First-principles data

Task: estimate the r²SCAN result for rhodium at the sigma-3 (110) CSL twist boundary of body-centred cubic Mo (one solute per 0.84 nm² of GB, occupying the Mo site that is most compressed) (remark: this method missed its lab check).
Answer: segregation energy from a substitutional site in bulk Mo (negative if bound) -0.02 eV